Simulation summary

Q: What does rev-vdW-DF2 give for CsAlS2 (C2/c) (+2.4% uniaxial strain along [010])?
A: The theoretical Eg^dir is 3.279 eV.